Simulation summary

nitrided SiO2/Si(110), Si dangling bond (backed by three Si, a centre of the Pb family) (charge -1; 0.4 Å into the Si from the interface; nearest its centre are Si at 0.0 Å, Si at 2.3 Å and Si at 2.3 Å) in a stack / PBEsol on HSE06 geometries (remark: atoms' shifts narrowly missed their lab check; one small model of the interface) / initial-state Si 2p BE with the defect minus that without it, for one atom 0.0 Å from the defect center: -1.01 eV / initial-state contribution to the defect-induced Si 2p binding-energy shift ΔEB of an individual atom 2.3 Å from the defect center (algebraically lower of 2 distinct shifts at that distance): -0.54 eV / defect-induced chemical shift of the silicon 2p binding energy (initial state, one atom, higher-valued of 2 environments at 2.3 Å from the defect centre): -0.48 eV / initial-state Si 2p BE with the defect minus that without it, for one atom 2.4 Å from the defect center: -0.52 eV / initial-state O 1s BE with the defect minus that without it, for one atom 3.2 Å from the defect center: -0.49 eV / initial-state O 1s BE with the defect minus that without it, for one atom 3.5 Å from the defect center: -0.46 eV